| compound | symmetry | system | theory | remark | result |
|---|---|---|---|---|---|
| Sn2Si4C5Ge | P2 | C_Ge^×, 48-atom host supercell, chemical potentials taken from the elemental phases | PBEsol | - | formation enthalpy -1.61 eV |
| AgCuAsO4 | I-4 | - | N12-SX | - | magnetization M 0.14 Bohr magnetons per atom |
| aluminium | I4/mmm | - | rVV10 | doubtful | electronic DOS in a window of about ±0.4 eV centered on the Fermi energy 0.381 states/eV per atom |
| LaNiO6At | P312 | O_i^×, supercell of 27 atoms | r²SCAN | - | net spin magnetic moment per cell 2 μ_B; maximum spin magnetic moment on a single atom 0.141 μ_B |